First-principles data

When ZnSnO3 in #12 (+1.6% biaxial strain in the (100) plane) is calculated with PET-OMat-S (machine-learned potential), the mean atomic volume is 13.0 Å^3/atom.